formula  system  functional  remark  ²H quadrupole coupling constant C_Q [MHz]  quadrupolar asymmetry parameter ηQ
amorphous In-Ga-Zn-O (In:Ga:Zn = 1:1:2)  H atom (neighbours Zn at 1.67 Å (which has 3 O), In at 1.88 Å (5 O); nearest O at 2.73 and 2.83 Å) at an O vacancy holding one H (charge -1; as H on metal; the missing O was bonded to 3 In and 1 Zn; nearest metals Zn at 1.9 Å, In at 2.2 Å, In at 2.6 Å, In at 3.1 Å and Zn at 3.7 Å)  r2SCAN  such values missed their lab check, which had only other elements; a learned potential made the glass; metals trap two of the electrons, and in HSE06 such forms are almost never as stable as charge +1; includes a lasting rearrangement of the glass  0.071  0.22
amorphous InGaZnO4 cooled from the melt at 270 K/ps  H atom (neighbours In at 1.72 Å (which has 4 O); nearest O at 2.83 and 2.93 Å) at interstitial H (charge -1; as H on metal; nearest metals In at 1.7 Å, Zn at 3.0 Å, Ga at 3.2 Å, Zn at 3.4 Å and Zn at 3.5 Å)  HSE06 on r2SCAN geometries  such values missed their lab check, which had only other elements; a learned potential made the glass; usually not the lowest form at this charge  0.062  0.02
In-Zn-O in the amorphous phase (In:Zn at. ratio 1:1)  H atom (of a hydroxyl; nearest O at 0.979 and 2.26 Å; its O has In at 2.27 Å (which has 6 O), In at 2.31 Å (5 O), In at 2.41 Å (5 O)) at interstitial H (charge -1; as a hydroxyl; nearest metals In at 2.6 Å, In at 2.7 Å, In at 2.7 Å, Zn at 2.9 Å and Zn at 3.1 Å)  r2SCAN  such values missed their lab check, which had only other elements; a learned potential made the glass; metals trap two of the electrons, and in HSE06 such forms are almost never as stable as charge +1; includes a lasting rearrangement of the glass  0.263  0.05
amorphous In-Ga-Zn-O (In:Ga:Zn = 4:2:3)  H atom (of a hydroxyl; nearest O at 0.993 and 1.68 Å; its O has Zn at 2.02 Å (which has 4 O), Zn at 2.05 Å (4 O), In at 2.30 Å (6 O)) at interstitial H (charge +1; as a hydroxyl; nearest metals Zn at 2.3 Å, Zn at 2.4 Å, In at 2.7 Å, In at 2.8 Å and Ga at 2.9 Å)  LAK on r2SCAN geometries  such values missed their lab check, which had only other elements; a learned potential made the glass; the structure isn't a minimum in HSE06; includes a lasting rearrangement of the glass  0.207  0.05
In-Ga-O in the amorphous phase (In:Ga at. ratio 3:1)  H atom (of a hydroxyl; nearest O at 0.972 and 2.53 Å; its O has In at 2.15 Å (which has 6 O), In at 2.19 Å (5 O)) at interstitial H (charge -1; as a hydroxyl; nearest metals In at 2.6 Å, In at 2.6 Å, In at 3.2 Å, Ga at 3.2 Å and In at 3.3 Å)  r2SCAN  such values missed their lab check, which had only other elements; a learned potential made the glass; it may ionize in a larger cell; metals trap two of the electrons, and in HSE06 such forms are almost never as stable as charge +1  0.285  0.04
In-Zn-O in the amorphous phase (In:Zn at. ratio 2:1)  H atom (neighbours In at 1.88 Å (which has 4 O), In at 2.00 Å (5 O); nearest O at 2.78 and 2.88 Å) at an O vacancy holding one H (charge +1; as H on metal; the missing O was bonded to 3 In; nearest metals In at 2.0 Å, In at 2.1 Å, In at 2.8 Å, In at 3.3 Å and In at 3.7 Å)  LAK on r2SCAN geometries  such values missed their lab check, which had only other elements; a learned potential made the glass  0.069  0.03
In-Ga-O in the amorphous phase (In:Ga at. ratio 1:1)  H atom (neighbours Ga at 1.66 Å (which has 4 O), In at 1.96 Å (5 O); nearest O at 2.58 and 2.58 Å) at an O vacancy holding one H (charge +1; as H on metal; the missing O was bonded to 3 In and 1 Ga; nearest metals Ga at 1.9 Å, In at 2.2 Å, In at 2.5 Å, In at 2.8 Å and In at 3.2 Å)  r2SCAN  such values missed their lab check, which had only other elements; a learned potential made the glass  0.061  0.45